crystal; space group; method; remark; Sr₃Ga₂As₄–Sr₃Al₂As₄ mixing energy (C2/m endmembers as reference) [meV/atom]
monoclinic Sr₃AlGaAs₄; Cm; LDA; doubtful: it includes the strain energy of another functional's geometry; 0.936